## Co2PtNi (space group Pmmm)
SOGGA results
heat of formation: 0.0 eV/atom

## TaW2Cu (space group Fm-3m)
WC results
heat of formation: 0.4 eV/atom